* CaIrBr6 (calcium iridium bromide) (C2/m): r2SCAN+rVV10 distance to the valence top of the other spin 0.18 eV